DFT results

AlAgY in P-62m, no. 189, constrained to the YCuAl lattice by HSE03+SOC → density of states within about 0.2 eV of the Fermi level 0.359 states/eV per atom